Calculated properties

We ran PBEsol on Hf2RuVO8 (Cmm2) (remark: doubtful: the average over energy may be far from the value at the Fermi level itself, and can even change the other way) and found that its density of states N(E) averaged over approximately EF ± 0.4 eV is 0.373 states/eV per atom and its spin polarisation near the Fermi level is -39.74 %.
We ran rev-vdW-DF2 on orthorhombic GaInNSb (#25) (remark: without LO-TO splitting) and found that its top zone-centre optical mode is 494 cm⁻¹.
When orthorhombic ordered Cd0.1Zn0.9 (#38) (2.5 GPa) is calculated with PBEsol, the atomic volume is 14.3 Å^3/atom.
When cubic AlFe3 (#225) is calculated with LDA, the density of states N(E) averaged over approximately EF ± 0.2 eV is 1.270 states/eV per atom, the average vF is 1.756 10⁵ m/s, the spin polarisation near the Fermi level is 17.06 % and the highest spin moment of any atom is 2.137 μB. When it is measured, the ordered moment is 2.14 μB (for Fe, Fe I site).